Simulation summary

Q: What does rev-vdW-DF2 give for the band of the O-H stretch of OH bonded to Hf and Si (one mode per cell) at the reacting site before the step Hf-O-H* + Zr(NMe2)4 → Hf-O-Zr(NMe2)3* + HNMe2 (earlier: HfCl4 binds at O-H and loses Cl as HCl, then H2O replaces the grafted group's Cl with OH, releasing HCl (three times)) on α-cristobalite SiO2(101) with 4.9 single silanols per nm² (1.6 nm² cell) (remark: such values missed their lab check in r2SCAN+rVV10)?
A: The ω_harm is 3574 1/cm.

Q: What does RPBE at r2SCAN's lattice give for a Ge dopant on a Si site adjacent to Si on the N site (Ge_Si–Si_N) in beta-trisilicon tetranitride (charge +2, Cs symmetry, local vibrational mode: the 2nd highest of 3, mostly of atoms other than the defect's Si, in a phonon gap) (remark: its lab check passed, but had no case like this)?
A: The harmonic vibrational wavenumber is 807 1/cm.

Q: What does r2SCAN+rVV10 give for the band of the O-H stretch of hydrogen-bonded OH bonded to two Hf (one mode per cell) at the reacting site before the step O-HfCl3* + H2O → O-HfCl2(OH)* + HCl (earlier: HfCl4 binds at O-H and loses Cl as HCl) on a-HfO₂ with 6.7 surface OH sites per nm² (A_cell = 1.2 nm²) (remark: such values missed their lab check in r2SCAN+rVV10; one small patch, and a learned potential made the glass)?
A: The ω_harm is 2540 1/cm and the harmonic vibrational frequency upon H-to-D isotopic substitution is 1857 1/cm.